First-principles data

compound	system	functional	remark	result
the reaction SiHCl3* → SiCl3* + H* on Ru(0001)	-	RPBE//rev-vdW-DF2	it probably has a faster way to split; the saddle is mainly another motion than the bond's breaking; the reactant is unbound in this method, so this means little; the top lies below the separated reactants or products	activation barrier from the adsorbed reactant -0.25 eV
bond-breaking step MoO2Cl2* → MoOCl2* + O* on zinc-precovered molybdenum (110), 14.3 Zn nm⁻²	surface cell area 1.12 nm²	optB88-vdW//rev-vdW-DF2	the same calculation in rev-vdW-DF2 missed its lab check on clean surfaces' barriers	activation barrier from the adsorbed reactant 1.29 eV; energy of the transition state relative to the gas-phase reactant -0.10 eV; energy of the transition state less that on the clean surface, both relative to the gas 4.61 eV
surface reaction CH3C(C)OH_ads → CH2C(C)OH_ads + H_ads on single-crystal Rh(211)	-	rev-vdW-DF2	this method missed its lab check	activation barrier from the adsorbed reactant 0.36 eV